DFT results

reaction Co(acac)* → Co(CH3C(O)CHC(CH2)O)* + H* on Al/Co-terminated CoAl(110), acac: acetylacetonate by r2SCAN+rVV10//rev-vdW-DF2 (remark: the same calculation in rev-vdW-DF2 missed its lab check; the energy of spin polarization is rev-vdW-DF2's; the program warned about an electronic state; the slab's lower magnetic state isn't used) => reaction barrier measured from the adsorbed reactant 0.86 eV
*C2H6 → *C2H5 + *H over Ir(211) by rev-vdW-DF2 (remark: this method missed its lab check) => reaction barrier measured from the adsorbed reactant 0.23 eV, TS energy vs. gas-phase reactant -0.15 eV
CNH(ads) → NH(ads) + C(ads) on mixed-terminated (Ni/Si) NiSi(111) by rev-vdW-DF2 (remark: this method missed its lab check) => reaction barrier measured from the adsorbed reactant 1.42 eV
the reaction Al(C2H5)Br2* → Al(C2H5)Br* + Br* on Al/Sc-terminated Al3Sc(111) by r2SCAN+rVV10//rev-vdW-DF2 (remark: the same calculation in rev-vdW-DF2 missed its lab check) => reaction barrier measured from the adsorbed reactant 0.13 eV, TS energy vs. gas-phase reactant -1.98 eV
the reaction CH3OH* → CH3O* + H* on Si-terminated tetragonal MoSi2(112) by RPBE//rev-vdW-DF2 => reaction barrier measured from the adsorbed reactant 0.52 eV, TS energy vs. gas-phase reactant 0.32 eV
CH3N(CH2)CH3_ad → CH3N(CH)CH3_ad + H_ad on δ-Ni2Si (100) (Ni-terminated, axes b < a < c) by rev-vdW-DF2 (remark: this method missed its lab check) => reaction barrier measured from the adsorbed reactant 0.82 eV
the reaction SiH2N(C(CH3)(NCH3))(CH3)* → Me-amd* + SiH2* on Si-terminated MnP-type RhSi(011) (axes b < a < c), Me-amd: N,N'-dimethylacetamidinate by r2SCAN+rVV10//rev-vdW-DF2 (remark: the same calculation in rev-vdW-DF2 missed its lab check) => reaction barrier measured from the adsorbed reactant 0.65 eV
reaction Ru(CH3)Cp(CO)2* → Ru(cyclo[CCHCHCHCH])(CH3)(CO)2* + H* on Ru(0001) by r2SCAN+rVV10//rev-vdW-DF2 (remark: the same calculation in rev-vdW-DF2 missed its lab check; it probably has a faster way to split) => reaction barrier measured from the adsorbed reactant 0.18 eV, TS energy vs. gas-phase reactant -3.15 eV
dissociation of adsorbed CHCHCCHC into adsorbed CHCCCHC and adsorbed H on the Si-terminated (021) surface of C49-TiSi2 (indexed with a < c < b) by RPBE//rev-vdW-DF2 (remark: the saddle has no imaginary mode on a rigid slab) => reaction barrier measured from the adsorbed reactant 1.93 eV
the reaction cyclo[C(CH2CH3)(SiI)CHCHCHCH]* → cyclo[C(CH2CH3)(Si)CHCHCHCH]* + I* on Si-terminated CoSi2(111) by RPBE//rev-vdW-DF2 (remark: the saddle has no imaginary mode on a rigid slab; an earlier saddle may be higher) => reaction barrier measured from the adsorbed reactant 0.16 eV
splitting of BHOC(CH3)(CHC(CH3)(O))* on Rh(111) into co-product adsorbates acetylacetonate (acac*) and BH*, acac: acetylacetonate by RPBE//rev-vdW-DF2 => reaction barrier measured from the adsorbed reactant 1.25 eV
transfer of one oxygen atom from adsorbed CuO(acac) to the Cu(111) surface to leave adsorbed Cu(acac), acac: acetylacetonate by optB88-vdW//rev-vdW-DF2 (remark: the same calculation in rev-vdW-DF2 missed its lab check; the saddle has no imaginary mode on a rigid slab) => reaction barrier measured from the adsorbed reactant 0.43 eV
(CH3)3CN ligand loss from Mo((CH3)3CN)(NH3)* to give Mo(NH3)* and (CH3)3CN* on the Mo/N-terminated β-Mo2N(001) surface by r2SCAN+rVV10//rev-vdW-DF2 (remark: the same calculation in rev-vdW-DF2 missed its lab check; the program warned about an electronic state; the barrier may be too low, as DFT didn't follow the whole path) => reaction barrier measured from the adsorbed reactant 1.04 eV
reaction Ni(iPr-amd)2* → Ni(CH3CH(CH2)NC(CH3)NCH(CH3)CH3)(iPr-amd)* + H* on Al/Ni-terminated NiAl(110) precovered with 2.4 CH3 per nm², 1.64 nm² cell, iPr-amd: N,N'-diisopropylacetamidinate by rev-vdW-DF2 (remark: this method missed its lab check on clean surfaces' barriers) => reaction barrier measured from the adsorbed reactant 1.13 eV
the reaction HCHO* → CH2* + O* on Co(0001) by RPBE//rev-vdW-DF2 => reaction barrier measured from the adsorbed reactant 0.75 eV, TS energy vs. gas-phase reactant 0.50 eV
transfer of CH3 from adsorbed Si(CH3)3(OC(CH3)(CHC(CH3)(O))) to the Mo(110) surface to leave adsorbed Si(CH3)2(OC(CH3)(CHC(CH3)(O))) by r2SCAN+rVV10//rev-vdW-DF2 (remark: the same calculation in rev-vdW-DF2 missed its lab check; it probably has a faster way to split; only an estimate, as no saddle converged) => reaction barrier measured from the adsorbed reactant 0.32 eV, TS energy vs. gas-phase reactant -3.44 eV
the reaction N2* → 2 N* on Hf/N-terminated HfN(100) by rev-vdW-DF2 (remark: this method missed its lab check; the program warned about an electronic state; a much lower path may exist; an earlier saddle may be higher) => reaction barrier measured from the adsorbed reactant 2.60 eV, TS energy vs. gas-phase reactant 1.91 eV
breakup of a C6 chain into CCCC and C2 (all adsorbed) on the aluminum/rhodium-terminated (110) face of RhAl, chain-C6: a chain of bare carbon atoms by r2SCAN+rVV10//rev-vdW-DF2 (remark: the same calculation in rev-vdW-DF2 missed its lab check) => reaction barrier measured from the adsorbed reactant 1.81 eV
surface reaction Ta(HI)(NH)* → Ta(NH)* + HI* on the N termination of ε-phase TaN(10-11) by optB88-vdW//rev-vdW-DF2 (remark: the same calculation in rev-vdW-DF2 missed its lab check) => reaction barrier measured from the adsorbed reactant 0.74 eV
reaction H2* → 2 H* on Al-terminated θ-CuAl2(001) precovered with 9.6 Cl per nm², in-plane cell area 1.46 nm² by RPBE//rev-vdW-DF2 (remark: the surface itself rearranges; the layer has a lower arrangement that the search missed; the saddle has no imaginary mode on a rigid slab; may include a further rebuilding of the surface; DFT didn't follow the whole path) => reaction barrier measured from the adsorbed reactant 1.25 eV, reverse barrier referenced to the products adsorbed separately 1.39 eV
the reaction CH3C(CH)CH3* → CH3C(C)CH3* + H* on W(110) by RPBE//rev-vdW-DF2 => reaction barrier measured from the adsorbed reactant 0.31 eV
NiCl* + * → Ni* + Cl* on Si-terminated NiSi2(111), with * a surface site by rev-vdW-DF2 (remark: this method missed its lab check) => reaction barrier measured from the adsorbed reactant 1.09 eV
the reaction CH3CHCHC* → CH2CHCHC* + H* on Al-terminated γ-TiAl(110) by rev-vdW-DF2 (remark: this method missed its lab check) => reaction barrier measured from the adsorbed reactant 1.20 eV
CH3CH2CH2CH3(a) → CH3CH2CH2CH2(a) + H(a) on IrAl(110)-Al/Ir by RPBE//rev-vdW-DF2 (remark: the reactant is unbound in this method, so this means little) => reaction barrier measured from the adsorbed reactant 0.85 eV
the reaction CH3CHCHC* → CH2CHCHC* + H* on Ru/Si-terminated CsCl-type RuSi(110) by optB88-vdW//rev-vdW-DF2 (remark: the same calculation in rev-vdW-DF2 missed its lab check) => reaction barrier measured from the adsorbed reactant 1.01 eV
reaction Al(EtCp)(CH3)* → Al(EtCp)* + CH3* on Al-terminated RuAl(100) by RPBE//rev-vdW-DF2 => reaction barrier measured from the adsorbed reactant 1.25 eV
the reaction CH3N* → CH3* + N* on Co/Si-terminated CoSi(100) by r2SCAN+rVV10//rev-vdW-DF2 (remark: the same calculation in rev-vdW-DF2 missed its lab check; the slab's lower magnetic state isn't used) => reaction barrier measured from the adsorbed reactant 1.57 eV
reaction AlCpCl* → Al(Cp)* + Cl* on Al-terminated Al3Ta(110) by rev-vdW-DF2 (remark: this method missed its lab check; the top lies below the separated reactants or products) => reaction barrier measured from the adsorbed reactant 0.32 eV
the reaction CH3O* → CH3* + O* on Ni(111) by RPBE//rev-vdW-DF2 => reaction barrier measured from the adsorbed reactant 1.37 eV
CH3CH2CH3_ads → CH3CH2CH2_ads + H_ads on silicon-terminated NbSi2(10-12) by optB88-vdW//rev-vdW-DF2 (remark: the same calculation in rev-vdW-DF2 missed its lab check) => reaction barrier measured from the adsorbed reactant 1.35 eV, TS energy vs. gas-phase reactant 0.96 eV
SiClI_ads → SiI_ads + Cl_ads on silicon-terminated Mo3Si(110) by rev-vdW-DF2 (remark: this method missed its lab check) => reaction barrier measured from the adsorbed reactant 0.53 eV
the reaction Al(CH3)2Cl* → Al(CH3)2* + Cl* on Al-terminated Al3Ti(110) by optB88-vdW//rev-vdW-DF2 (remark: the same calculation in rev-vdW-DF2 missed its lab check; an adsorbate has partly split; only an estimate, as no saddle converged; the top lies below the separated reactants or products) => reaction barrier measured from the adsorbed reactant -0.03 eV